First-principles data

We ran revTPSS on Sn7Pb (P-43m) and found that its density of states within about 0.4 eV of the Fermi energy is 0.113 states/eV per atom and its mixing energy relative to Sn and Pb in the Fd-3m structure is 15.00 meV atom⁻¹.
We ran r²SCAN on YRhP (P-62m) and found that its mass density is 7.213 g cm⁻³, its mean NN distance is 2.639 Å, its cell parameter a is 6.689 Å, its c is 3.971 Å and its average of the 12 shortest interatomic distances from the Rh site is 2.872 Å.
When ScAlN2 (R-3m) (at 12 GPa) is calculated with PBEsol, the lowest zone-centre optic mode frequency (negative when imaginary) is 243.7 cm-1, the average electronic part of the relative permittivity is 8.039, the long-wavelength refractive index n∞ averaged over polarisation directions is 2.835 and the ne − no is -0.022.
We ran HSE06+D3(BJ) on BaBi₂O₄ (C2/m) and found that its calculated lowest direct bandgap is 3.703 eV.
When Ti₃Ni (Pm-3n) is calculated with HSE06, the lowest zone-centre optic mode frequency (negative when imaginary) is 74.46 cm-1.
When ZrRhCuSi₂ (I-4m2) is calculated with PBEsol, the intrinsic resistivity at 300 K is 30.2 micro-ohm cm.
When NaLiBe₂Sb₂ (P-3m1) is calculated with optB86b-vdW, the heat of formation is -0.20 eV atom⁻¹.
When Hf₂Ti₂In (Immm) is calculated with HSE06, the density of states within about 0.4 eV of the Fermi energy is 0.609 states/eV per atom and the Γ-point frequency of the computational cell's topmost phonon branch is 281.6 cm-1.
When Ti₃MoAl₂C₂ (P3m1) is calculated with OFR2, the volume per atom is 13.5 A^3/atom.
When ordered SnS₀.₄Se₀.₆ (I4/mmm) is calculated with MACE-MPA-0 (machine-learned potential), the volume per atom is 26.7 A^3/atom.
When MgIn₂ (Cmmm) is calculated with HISS, the density of states within about 0.2 eV of the Fermi energy is 0.349 states/eV per atom.
We ran rVV10 on NiRe₂O₈ (P-3m1) (+2% (0001) biaxial strain) and found that its maximum local spin moment is 1.634 μ_B, its total energy per atom referenced to zero strain is 3.380 meV atom⁻¹ and its average in-plane stress (tensile positive) is 1.732 GPa.
We ran r²SCAN on Li₂ScTlS₂Se₂ (P1) (remark: without LO-TO splitting) and found that its highest phonon wavenumber at q = 0 (without LO–TO splitting) is 354 cm-1.
When VAgGa (P4/nmm) is calculated with HSE06, the density of states within about 0.2 eV of the Fermi energy is 0.319 states/eV per atom.
When K₂Na₂TiTe₄ (C222) is calculated with r²SCANh, the calculated energy gap is 2.19 eV.
When Ca₄Co₂NiPtN₄ (Fmmm) is calculated with OFR2, the density of states within about 0.4 eV of the Fermi energy is 0.574 states/eV per atom and the Ca₂CoNiN₂–Ca₂CoPtN₂ mixing energy (Pmmm endmembers as reference) is -11.18 meV atom⁻¹.
We ran HSE06+D3(BJ) on ordered Zr₀.₇₅Ti₀.₂₅S₂ (R-3m) and found that its calculated energy gap is 1.28 eV.
We ran HSE06 on CdI2Cl (C2) and found that its directional harmonic mean hole mass ⟨1/mh*⟩⁻¹ is 1.032 mₑ, its Hill shear modulus is 1.78 GPa, its E_Hill is 4.42 GPa, its Γ-point frequency of the computational cell's topmost phonon branch is 237.1 cm-1, its VRH Poisson's ratio is 0.243 and its longitudinal acoustic velocity (polycrystalline average) is 1.207 km/s.
When Ta₂AuZn (P4/mmm) is calculated with PET-OMat-S (machine-learned potential), the volume per atom is 16.8 A^3/atom.
We ran r²SCAN on ScTiN (P-6m2) (fixed ScZrN cell) and found that its lowest zone-centre optic mode frequency (negative when imaginary) is 64.21 cm-1.
We ran OFR2 on MgHfZn (I4mm) and found that its density of states within about 0.2 eV of the Fermi energy is 0.590 states/eV per atom and its avg. Fermi velocity vF is 4.577 10⁵ m/s.
When CdIn₂SnO₆ (R3) (-1.5% strain applied along the [1-100] axis) is calculated with LDA, the total energy per atom referenced to zero strain is 1.605 meV atom⁻¹ and the stress along the uniaxial loading direction (positive for tension) is -2.725 GPa.
We ran SevenNet-0 (machine-learned potential) on Sn3SbO4F3 (R3) (remark: without LO-TO splitting) and found that its highest phonon wavenumber at q = 0 (without LO–TO splitting) is 640 cm-1.
When TaZrSi (Fmmm) is calculated with PET-OMAD-S (machine-learned potential), the Hill shear modulus is 91.17 GPa, the E_Hill is 228.2 GPa, the VRH Poisson's ratio is 0.251, the longitudinal acoustic velocity (polycrystalline average) is 5.318 km/s, the shear sound speed (polycrystalline) is 3.066 km/s and the Debye characteristic temperature from elastic data is 393.1 K.